| compound | symmetry | method | plasma frequency [eV] | rms Fermi velocity [×10⁵ m/s] | resistivity times mean free path [×10⁻¹⁶ Ω m²] | lowest plasma frequency [eV] | highest plasma frequency [eV] | resistivity times mean free path along best axis [×10⁻¹⁶ Ω m²] |
|---|---|---|---|---|---|---|---|---|
| Sr$_{2}$Pd$_{3}$PtSb$_{4}$ | P-4m2, tetragonal | DFT-r2SCAN | 3.97 | 5.67 | 19.5 | 2.24 | 4.59 | 15.0 |
| TiWMn$_{2}$ | P4/mmm, tetragonal | DFT-r2SCAN | 4.15 | 5.99 | 18.0 | 3.85 | 4.30 | 17.2 |
| Sc2MoGa5 | I4mm | DFT-r2SCAN | 3.07 | 3.66 | 21.3 | 2.92 | 3.15 | 20.4 |
| Pt$_{6}$Cu$_{5}$P | C2/m, monoclinic | DFT-r2SCAN | 5.03 | 6.04 | 12.5 | 4.33 | 6.02 | 9.14 |